Q: What does WC give for Ta substituting for Zr in HfZr2N3 [P-3m1] (1 in 8)?
A: The electronic density of states near the Fermi level (within about 0.4 eV) is 0.333 states/eV per atom.

Q: What does LDA give for PbGe2Si3C3Sn3 [Cm]?
A: The electronic density of states near the Fermi level (within about 0.4 eV) is 0.234 states/eV per atom.